Within ωB97X-D3(BJ), the protolytic elimination of HF from Ta(NH₂)₃F₂ + NH₃ to form Ta(NH₂)₄F in the gas phase is found to have a Ta-F distance (reacting bond in the first reactant) of 1.89 Å, a Ta-F Mayer bond order (reacting bond in the first reactant) of 1.01, a Hirshfeld charge on the Ta in the first reactant of 0.82 e, a H-N distance (reacting bond in the second reactant) of 1.01 Å and a H-N Mayer bond order (reacting bond in the second reactant) of 1.00.